When SiGe7 (space group P-4m2) is calculated with PBEsol, the V/N is 22.6 Å^3/atom.